DFT results

Formula, Symmetry, Case, Theory, Result, lab value
La2RuScSe6, Fm-3m, at 1 GPa, GGA-PBEsol, "a 9.809 angstrom; density ρ 6.318 g/cm^3; average nearest-neighbor distance ⟨dNN⟩ 2.619 angstrom; ⟨dNN⟩ (Ru site, 6-fold coordination) 2.391 angstrom", -
SnSe2, P21/c, -, r²SCAN+D3(BJ), a 6.343 angstrom; b-axis lattice constant 18.57 angstrom; cell length c 6.585 angstrom; density ρ 4.800 g/cm^3; average nearest-neighbor distance ⟨dNN⟩ 2.549 angstrom; conventional-cell β 99.15 degrees, "SnSe2 (trigonal, P-3m1): density = 6.01 g/cm³"